First-principles data

compound & system & functional & remark & E_seg vs. substitutional solute in bulk Mo (E_seg < 0: segregation favored) [eV] \\
\hline
F at the Σ11 (332) symmetric tilt grain boundary about [1-10] in bcc Mo & solute replacing Mo at 1.4 Å from the GB plane, coverage of 1 atom per 0.93 nm² & r2SCAN & this method missed its lab check & -1.47 \\